r2SCAN gives the (010) surface plane of LaAs2 (lanthanum diarsenide) (No. 14) (film thickness 10.2 Å) a calculated bandgap of 0.00 eV.